NiAl(110) surface carrying 8.7 adsorbed hydrogen atoms per nm², with no adsorbates beforehand, 0.92 nm² surface cell | r²SCAN+rVV10 (remark: from a provisional projection) | ICOHP_avg,before of retained Al–Ni back bonds for surface Al that ends up bonded to 1 added H -1.42 eV | final-state average ICOHP of the unbroken back bonds to Ni of surface Al atoms having 1 added H neighbors -1.29 eV